- CdSe(110) [F-43m] on CaSe(100) [Fm-3m]: r2SCAN+rVV10 with HSE06 band edges valence band lineup (CdSe measured from CaSe) 0.275 eV, conduction band lineup (CdSe measured from CaSe) -1.18 eV
- TiNb3C4 (space group Cmmm), (201) surface: r2SCAN surface formation energy 1.63 J m⁻²